Calculated properties

r2SCAN on r2SCAN+rVV10 geometries run on β-Si3N4(0001) with 6.0 F and 6.0 NH per nm², C atom (bonded to 3 H and O; one of 4 alike) of intact adsorbed Hf(OMe)4, coverage 0.67 per nm² (remark: at best metastable, as a reacted form is lower) finished: ground-state Bader charge of C = 0.55 e, net Bader charge of the core-ionized carbon atom, core-hole charge included = -0.55 e, screening electrons gained by the adsorbate with the core hole (Bader count, which overstates charge transfer) = 0.06, full span of initial-state C 1s XPS shifts within the set of like atoms (highest − lowest) = 0.41 eV